Simulation summary

compound & system & method & remark & average ICOHP of the S-Ni bonds for added S coordinated to 4 Ni [eV] & mean ICOBI per S–Ni bond, added S with 4 Ni neighbours \\
\hline
initially clean Ni(100) after adsorption of 8.3 S atoms per nm² & 0.96 nm² supercell & r2SCAN+rVV10 & from a provisional projection & -2.44 & 0.37 \\